Compound & Symmetry & Functional & net magnetic moment μ [μB/atom] \\
\hline
SrFe₂Se₆ & P-31m & MS0 & 0.48 \\